{"compound": "H2O2 adsorbate on chlorinated P2_1/c HfO2(-111), 2.3 terminal and 6.9 bridging Cl nm⁻²", "system": "adsorbed without dissociation, 0.76/nm²", "method": "RPBE-D3//r2SCAN+rVV10", "remark": "not checked against measurements", "E_ad (negative values indicate attraction to the surface) [eV]": -0.27}
{"compound": "AlMe2(OiPr) adsorbed on Ge(100)-(2×1), with one OH and one H on each dimer, and every OH on the same side of the row", "system": "adsorbed without dissociation, 0.78/nm²", "method": "RPBE-D3//r2SCAN+rVV10", "remark": "not checked against measurements; counts from the monomer, though the vapour can be largely dimers", "E_ad (negative values indicate attraction to the surface) [eV]": -1.58}
{"compound": "Hacac adsorbed on Al/Cu-terminated θ-CuAl2(101)", "system": "Hacac: acetylacetone (enol)", "method": "optB88-vdW//rev-vdW-DF2", "remark": "the same calculation in rev-vdW-DF2 missed its lab check", "adsorption energy, with more negative values meaning stronger binding [eV]": -1.42, "energy of formation from CH4(g), H2O(g) and H2(g) [eV]": 3.81}
{"compound": "Co(acac)2 adsorbed on Co/Si-terminated CoSi(100) precovered with 1.9 acac per nm²", "system": "1.56 nm² cell, acac: acetylacetonate", "method": "RPBE//rev-vdW-DF2", "remark": "the same calculation in rev-vdW-DF2 missed its lab check on clean surfaces", "adsorption energy, with more negative values meaning stronger binding [eV]": 0.42}
{"compound": "Si3H8 adsorbed on Si-terminated tetragonal MoSi2(112) precovered with 4.0 PF3 per nm²", "system": "1.24 nm² cell", "method": "rev-vdW-DF2", "remark": "this method missed its lab check on clean surfaces; the surface itself rearranges; the layer rearranges into a lower form than its reference; an adsorbed state may be short-lived; the layer has a lower arrangement that the search missed; the search may have missed a lower arrangement of the layer", "adsorption energy, with more negative values meaning stronger binding [eV]": -0.53, "change in E_ads with respect to the pristine surface (positive = less strongly bound) [eV]": 0.02}
{"compound": "NH3 on MeCp-covered Ru(0001) (MeCp coverage 1.9 nm⁻²)", "system": "surface cell area 1.59 nm²", "method": "r2SCAN+rVV10//rev-vdW-DF2", "remark": "the same calculation in rev-vdW-DF2 missed its lab check on clean surfaces", "adsorption energy, with more negative values meaning stronger binding [eV]": -0.92}
{"compound": "WCl6* on Si-terminated tetragonal WSi2(112) with I* preadsorbed at 4.8 nm⁻²", "system": "surface cell area 1.24 nm²", "method": "rev-vdW-DF2", "remark": "this method missed its lab check on clean surfaces; the layer rearranges into a higher form than its reference, and a lower one may exist", "adsorption energy, with more negative values meaning stronger binding [eV]": -0.48}
{"compound": "Ta(NtBu)(NEt2)3 adsorbed on Si(111), with one CH3 on each top Si atom", "system": "adsorbed without dissociation, 0.65/nm²", "method": "r2SCAN+rVV10", "remark": "not checked against measurements", "E_ad (negative values indicate attraction to the surface) [eV]": -0.81}